tetragonal tantalum manganese phosphide TaMn2P2 [I4/mmm] by SevenNet-l3i5 (machine-learned potential) (remark: doubtful: it relaxed to a cell whose proportions differ from the given one's by over 8%) → elastic tensor component C11 345.2 GPa, elastic tensor component C12 322.4 GPa, elastic tensor component C13 272.8 GPa, elastic tensor component C33 460.5 GPa, elastic tensor component C44 -3.90 GPa
Mg4CdSnS6 [P2/m] by r²SCAN → calculated min. direct gap 2.304 eV
tetragonal VFe intermetallic [P4/mmm] by RPA@PBEsol (remark: doubtful: it includes the strain energy of another functional's geometry) → formation energy per atom -0.11 eV atom⁻¹
Ti3Co3GeSi2 [P-6], +3% uniaxial strain along [0001] by TPSS → calculated E_gap 0.00 eV